DFT results

Co6CuRuAl4 in I4mm | LDA (remark: doubtful: it includes the strain energy of another functional's geometry) | mixing energy relative to Co3CuAl2 and Co3RuAl2 in the P4mm structure 16.07 meV per atom